First-principles data

With PBEsol, we obtain for the (100) surface of GeSiO4 (Cmmm) (12.1 Å film) an E_vac − E_CBM of 5.20 eV.